Task: estimate the LDA result for perovskite-phase SrTiO3 (epitaxial (001) film, 0% in-plane biaxial strain, P1 symmetry) (remark: not checked against measurements; its symmetry isn't settled).
Answer: strain energy with respect to the stress-free structure 0.9 meV per formula unit and mean biaxial stress (negative if compressive) 0.8 GPa